Within DFT-r2SCAN, trigonal AlCo<sub>4</sub>Fe [No. 156] (remark: 73% if the elements aren't told apart) is found to have a Wulff area ratio A<sub>hkl</sub>/A<sub>total</sub> for the dominant form of 41 %.

monoclinic Cr<sub>3</sub>Ir<sub>7</sub> [No. 12] was studied in DFT-r2SCAN (remark: 69% if the elements aren't told apart), where its Wulff area ratio A<sub>hkl</sub>/A<sub>total</sub> for the dominant form equals 38 %.

Within DFT-r2SCAN, monoclinic Mg<sub>2</sub>S<sub>3</sub>Zn [No. 9] is found to have a Wulff area ratio A<sub>hkl</sub>/A<sub>total</sub> for the dominant form of 32 % and a sphericity of the Wulff shape of 0.90.

Within r2SCAN+rVV10, Pt3In2Sb [Cmcm] (remark: 42% if the elements aren't told apart) is found to have a Wulff area ratio A<sub>hkl</sub>/A<sub>total</sub> for the dominant form of 30 %.

orthorhombic BiSc<sub>2</sub>Te [No. 57] was studied in r2SCAN+rVV10 (remark: 44% if the elements aren't told apart), where its Wulff area ratio A<sub>hkl</sub>/A<sub>total</sub> for the dominant form equals 24 %.

monoclinic AsLa<sub>5</sub>S<sub>4</sub> [No. 12] was studied in r2SCAN+rVV10 (remark: 100% if the elements aren't told apart), where its Wulff area ratio A<sub>hkl</sub>/A<sub>total</sub> for the dominant form equals 67 %.

Within DFT-r2SCAN, monoclinic Mg<sub>2</sub>O<sub>9</sub>V<sub>4</sub> [No. 15] (remark: 32% if the elements aren't told apart) is found to have a Wulff area ratio A<sub>hkl</sub>/A<sub>total</sub> for the dominant form of 22 %.

orthorhombic S<sub>2</sub>Sc<sub>3</sub>Si [No. 71] was studied in r2SCAN+rVV10 (remark: 93% if the elements aren't told apart), where its Wulff area ratio A<sub>hkl</sub>/A<sub>total</sub> for the dominant form equals 60 %.

Within r2SCAN+rVV10, rhombohedral Al<sub>3</sub>Fe<sub>8</sub> [No. 166] (remark: 52% if the elements aren't told apart) is found to have a Wulff area ratio A<sub>hkl</sub>/A<sub>total</sub> for the dominant form of 26 %.

Within r2SCAN+rVV10, CaNdTe2 [P4/mmm] (remark: 99% if the elements aren't told apart) is found to have a Wulff area ratio A<sub>hkl</sub>/A<sub>total</sub> for the dominant form of 67 %.

CsCo3O6 [Cmcm] was studied in DFT-r2SCAN, where its Wulff area ratio A<sub>hkl</sub>/A<sub>total</sub> for the dominant form equals 50 % and its equilibrium crystal shape (ECS) flatness equals 2.18.

Within DFT-r2SCAN, monoclinic Ni<sub>3</sub>Pd<sub>4</sub> [No. 12] (remark: 74% if the elements aren't told apart) is found to have a Wulff area ratio A<sub>hkl</sub>/A<sub>total</sub> for the dominant form of 38 %.

tetragonal Al<sub>4</sub>Co<sub>5</sub>Mn [No. 123] was studied in DFT-r2SCAN (remark: 63% if the elements aren't told apart), where its Wulff area ratio A<sub>hkl</sub>/A<sub>total</sub> for the dominant form equals 33 %.

Within DFT-r2SCAN, orthorhombic B<sub>4</sub>TiV [No. 71] (remark: 91% if the elements aren't told apart) is found to have a Wulff area ratio A<sub>hkl</sub>/A<sub>total</sub> for the dominant form of 64 %.

Within DFT-r2SCAN, triclinic Co<sub>4</sub>Si [No. 2] (remark: 39% if the elements aren't told apart) is found to have a Wulff area ratio A<sub>hkl</sub>/A<sub>total</sub> for the dominant form of 25 %.

monoclinic Hf<sub>5</sub>Sn<sub>2</sub> [No. 12] was studied in DFT-r2SCAN (remark: 63% if the elements aren't told apart), where its Wulff area ratio A<sub>hkl</sub>/A<sub>total</sub> for the dominant form equals 34 %.